First-principles data

## entrance-channel complex of the gas-phase HfH₂F₂ + BH₃ → HfH₃F + BH₂F exchange reaction, singlet spin state
PW6B95-D3(BJ)//ωB97X-D3(BJ) results
remark: not checked against measurements
298 K enthalpy referenced to the isolated reactants: -227.5 kJ/mol